{"compound": "ZrTiGe2O8", "space_group": "I-4m2", "system": "1 + 1 superlattice", "method": "DFT-HSE06", "volume per atom [Å^3/atom]": 11.1}
{"compound": "TaTiCo2Pt2Al2", "space_group": "P2/m", "system": "2 + 2 superlattice", "method": "v2-sregTM", "electronic density of states near the Fermi level (within about 0.4 eV) [states/eV per atom]": 0.751}